Calculated properties

(101) face of α-cristobalite (SiO2) bearing 4.9 single silanols (≡Si–OH) per square nanometre, reaction O-Ti(OEt)3* + H2O → O-Ti(OH)(OEt)2* + EtOH (co-reactant's ligand exchange; following O-H* + Ti(OEt)4 → O-Ti(OEt)3* + EtOH; the grafted Ti is bonded to one O of the surface), 1.63 nm² cell; HSE06-D3(BJ)//r2SCAN+rVV10 with a ωB97M-V cluster correction (remark: not checked against measurements); adsorption energy prior to reaction (negative values indicate binding) -0.68 eV; reaction energy from separated reactants to separated products 0.32 eV; pre-desorption reaction energy E_rxn (vs. separated reactants) -0.59 eV; energy of desorption of the volatile reaction product 0.91 eV
*CH3CH2CCHCHCHCH → *CH3CH2CCHCCHCH + *H on the Co/Si-terminated CoSi2(110) facet; r2SCAN+rVV10//rev-vdW-DF2 (remark: not checked against measurements); Δ_rE for separately adsorbed species -0.87 eV
amorphous oxide with a metal composition of In:Ga:Zn = 1:3:2, Ga atom (neighbours O at 1.81, 1.82 and 1.86 Å; H at 1.67 Å; nearest metal Zn at 2.85 Å; 1.67 Å from the defect) at an O vacancy holding one H (charge +1; as H on metal; the missing O was bonded to 2 Ga and 1 Zn; nearest metals Ga at 1.8 Å, Ga at 1.9 Å, Zn at 2.2 Å, Ga at 2.9 Å and Zn at 3.4 Å); LAK on r2SCAN geometries (remark: such values missed their lab check; a learned potential made the glass; the sign means little, as η is near 1); ⁷¹Ga NMR quadrupolar coupling parameter C_Q 12.6 MHz; asymmetry parameter η of the electric field gradient tensor 0.95
(2×1)-reconstructed bare diamond(100) surface with unbuckled dimers, C atom (bonded to 3 H and C; C-C 1.51 Å) of intact adsorbed acetylacetone (enol), coverage 0.99 per nm²; r2SCAN ΔSCF on r2SCAN+rVV10 geometries (remark: not checked against measurements; at best metastable, as a reacted form is lower); C 1s CLS (zero at C attached to 3 H and C in gas-phase acacH, with a heavy-atom bond length of 1.50 Å) -1.16 eV; initial-state part of the C 1s shift (relative to C bonded to 3 H and C in gaseous Hacac, 1.50 Å from its heavy neighbour) 0.41 eV; final-state (screening) part of the C 1s shift (relative to C bonded to 3 H and C in gaseous Hacac, 1.50 Å from its heavy neighbour) -1.57 eV
wurtzite GaN (P63mc), F on N's site next to Mn on Ga's site, charge +2, spin 2, about Cs symmetry, nucleus: F with 3 Ga at 2.17 to 2.22 Å and 1 Mn at 2.29 Å, part of the defect, 2.29 Å from the atom with the most spin; PBEsol on HSE06 geometries (remark: in a test radical the isotropic part was over 25% off the all-electron value); a_iso(¹⁹F) 87.1 MHz; anisotropic ¹⁹F hyperfine constant b (A∥ = a + 2b) 14.2 MHz
Si30B8O72 glass (a borosilicate with cation ratio B:Si = 4:15), one triplet O2 molecule; rev-vdW-DF2 on r2SCAN+rVV10 geometries (remark: not checked against measurements; the glass is a bond-switching model; the search can miss sites where the gas takes an electron or reacts); median percolation barrier for permeation through 5 glass cells, each measured from the free gas 0.65 eV; diffusion energy barrier ΔE_diff (top of the easiest pathway through the glass, with the lowest-energy site as zero), median value for 5 cells 0.93 eV
amorphous oxide with a metal composition of In:Ga:Zn = 5:1:6, O atom (of a hydroxyl; neighbours Zn at 1.99 Å (which has 4 O), Zn at 1.99 Å (4 O), In at 2.49 Å (4 O); H at 0.971 Å; 0.97 Å from the defect) at interstitial H (charge -1; as a hydroxyl; nearest metals Zn at 2.4 Å, Zn at 2.4 Å, In at 2.6 Å, In at 2.7 Å and Ga at 3.1 Å); DFT (r2SCAN) (remark: such values missed their lab check; a learned potential made the glass; it may ionize in a larger cell; metals trap two of the electrons, and in HSE06 such forms are almost never as stable as charge +1); ¹⁷O quadrupolar coupling constant C_Q -6.28 MHz; asymmetry parameter η of the electric field gradient tensor 0.45
bare Mo(110), Cl atom (bonded to 3 Mo of the surface; one of 4 alike) of reacted WCl6 (split into Cl2W (on Mo) and 4 × Cl (on Mo)), coverage 0.89 per nm²; RPBE ΔSCF on r2SCAN+rVV10 geometries (remark: not checked against measurements; other products may be lower); Cl 2p3/2 BE shift (after adding the work function of the surface without adsorbates, reference: Cl attached to W in WCl6 vapor) -1.76 eV
2×1 reconstructed (001) surface of 3C-SiC covered with H, reaction Cl(g) + H* → HCl(g) (abstraction by a radical) at a surface Si atom, 1.52 nm² cell; RPBE//r2SCAN+rVV10 (remark: not checked against measurements; an electron probably moves on adsorption; the surface has already gained unpaired spins); adsorption energy prior to reaction, negative for binding -0.85 eV
unpassivated 4H-SiC(11-20), etch step SF6(g) → 4 F (each on 1 Si) + SF2 (on 1 C) (SF6 breaking its S-F bond), 1.07 nm² cell; transition-state theory on HSE06-D3(BJ)//r2SCAN+rVV10 (remark: not checked against measurements; a spin crossing wasn't calculated); log10 of the rate per vacant site in s⁻¹ for barrier crossing from the gas phase, 1 Torr and 25 °C -0.3; log10 of the rate per vacant site in s⁻¹ for barrier crossing from the gas phase, 1 Torr and 250 °C 1.1; log10 of the rate per vacant site in s⁻¹ for barrier crossing from the gas phase, 1 Torr and 600 °C 2.1; log10 of the rate coefficient in s⁻¹ for crossing the activation barrier from the adsorbed state, 25 °C 5.5; log10 of the rate coefficient in s⁻¹ for crossing the activation barrier from the adsorbed state, 250 °C 8.6; log10 of the rate coefficient in s⁻¹ for crossing the activation barrier from the adsorbed state, 600 °C 10.3
missing O atom with N added, near the boundary of amorphous ZrO2 on amorphous Al2O3, 0.1 Å into the amorphous Al2O3 from interface 1; hybrid DFT (HSE06) (remark: one site in one model; the defect moves or rebonds away from this site; a lower structure may be missing; includes a wider rearrangement of the stack; its depth differs with its charge; not checked against measurements); E_b(N) at constant q = +2 (vs. free N atom, E_b > 0 means bound) 0.95 eV
single B atom adsorbed on Hf(0001); RPBE (remark: not checked against measurements; the slab's magnetism may be an artefact); E_ad, free-atom reference (negative for exothermic adsorption) -5.398 eV
outward diffusion of N at the Al/Rh-terminated RhAl(110) surface, 1.3 N atoms/nm², from its most stable site up to 2.15 Å deep to that on the surface; BEEF-vdW on rescaled rev-vdW-DF2 geometries (remark: not checked against measurements); energy barrier for the entire pathway, neglecting zero-point vibrational energy 0.24 eV
amorphous ternary oxide containing indium and zinc in a mole ratio of 1 to 3, O atom (bonded to 1 In and 3 Zn; 3.71 Å from the defect) at an O vacancy with one H 2.1 Å away (charge -1; as H on metal; the missing O was bonded to 2 In and 2 Zn; the metals nearest to the vacant site are Zn at 1.7 Å, In at 2.0 Å, Zn at 2.3 Å, In at 2.6 Å and Zn at 2.6 Å); LAK on r2SCAN geometries (remark: such values missed their lab check; a learned potential made the glass; it may ionize in a larger cell; metals trap two of the electrons, and in HSE06 such forms are almost never as stable as charge +1); ¹⁷O quadrupolar coupling constant C_Q -2.86 MHz
initially bare TiN(100), after adding 8.4 Cl per nm², one impact of a neutral 25 eV Ar atom, incident along the normal, on a line that passes 1.36 Å from Cl 2.2 Å above the top and 1.01 Å from N 0.3 Å below the top, slab at 0 K, depths below the host's highest atom, negative above it; r2SCAN molecular dynamics (remark: one trajectory, not a mean); depth of the incident particle at 1.2 fs -5.57 Å; depth of the incident particle at 7.1 fs -4.92 Å; depth of the incident particle at 13 fs -4.27 Å; depth of the incident particle at 19.2 fs -3.63 Å; depth of the incident particle at 25.9 fs -2.99 Å; depth of the incident particle at 33.3 fs -2.39 Å
the reaction CH3OH* → CH3* + OH* on Ir(111) precovered with 1.9 hfac per nm², 1.61 nm² cell, hfac: hexafluoroacetylacetonate; harmonic transition-state theory on rev-vdW-DF2 (remark: this method missed its lab check on clean surfaces' barriers); log10(k_f/s⁻¹) at 200 °C -8.7; log10(k_f/s⁻¹) at 300 °C -4.9; log10(k_f/s⁻¹) at 400 °C -2.2; common logarithm of the reaction probability per surface collision from the gas phase at 300 °C, layer blocking not included -14.4
single H-for-Al substitution in the uppermost atomic plane of Al(111), H sits at the side of the vacancy, whose formation is included; rev-vdW-DF2 (remark: this method missed its lab check on pure metals); E_f(H_Al) with μ_H = ½ E(H2, g) and μ_Al from bulk Al 0.40 eV; E_segr from a like site at 4.7 Å depth to this site (negative if exothermic) -0.50 eV
polar orthorhombic (Pca21) ZrO2 with Ti on 12.5% of the cation sites, clamped to the polar phase's (111) plane at -2% biaxial strain, in its own lowest orientation, one quasi-random Zr28Ti4O64 cell; r2SCAN+rVV10; effective coordination number (ECN) of Ti 6.2; average first-shell bond length of Ti 2.016 Å; effective coordination number (ECN) of Zr 6.7; average first-shell bond length of Zr 2.128 Å; effective coordination number (ECN) of O 3.3; average first-shell bond length of O 2.109 Å
wurtzite ZnO (P63mc), interstitial Na, charge +1; DFT (PBEsol); Na self-force constant along the softest principal axis 8.2 eV/Å²; Na self-force constant in the principal direction of intermediate stiffness 11.9 eV/Å²; on-site force constant of Na along the stiffest direction 11.9 eV/Å²
bare rutile GeO2(110), ordered monolayer of the thiol C18H38S (R-SH → RS* + H*, R = octadecyl, H* on a surface anion), 4.2 molecules per nm², 3 per cell; r2SCAN+rVV10 on rev-vdW-DF2 geometries (remark: this kind of calculation missed its lab check; sensitive to the slab's thickness; such changes were mostly too negative; not every molecule is bonded to the surface; protons moved, so the layer isn't quite the equation's product); Φ_coated − Φ_uncoated (step in E_vac at zero band bending) -1.53 eV
reaction Pt(MeCp)(CH3)2* → Pt(CH3)2* + (MeCp)* on Si-terminated PtSi(011) (axes b < a < c); r2SCAN+rVV10//rev-vdW-DF2 (remark: the same calculation in rev-vdW-DF2 missed its lab check); activation barrier relative to the adsorbed reactant 0.35 eV
N2 (one molecule) on free-standing 1H-MoS2 monolayer with a ring pore of three Mo and three S columns; RPBE-D3(0) on r2SCAN+rVV10 geometries (remark: r2SCAN+rVV10 missed its lab check on the few such cases measured; the empty sheet may be in a higher spin state; one such state, which may not be the lowest); ΔE_chem vs free gas -0.62 eV
2H-WSe2 (P63/mmc), vacancy of Se next to interstitial H, 2H polytype, at the measured lattice, charge 0, Cs symmetry, local vibrational mode: the highest of 3; DFT (r2SCAN); harmonic frequency shift on replacing the defect's hydrogen with deuterium -349.0 cm⁻¹; harmonic H/D frequency ratio with the defect's H replaced by D 1.411
diamond-cubic Ge, C_Ge-N_Ge pair, at the measured lattice, charge -2, spin 1/2, about C1 symmetry, nucleus: Ge with 4 Ge at 2.45 to 2.53 Å, 2.53 Å from the atom with the most spin; hybrid DFT (HSE06) (remark: probably depends on the cell's size; rough, as it's sensitive to the k-mesh; the isotropic part lacks core polarization); ⁷³Ge principal hyperfine coupling constant of smallest magnitude -19.9 MHz; intermediate-magnitude principal value of the ⁷³Ge hyperfine tensor -20.6 MHz; largest-magnitude principal value of the ⁷³Ge hyperfine tensor -30.5 MHz